At the DD-PBE0 level, KB2AsO6 (No. 148) (keeping the KB2SbO6 lattice) shows a computed minimum vertical band gap of 6.860 eV.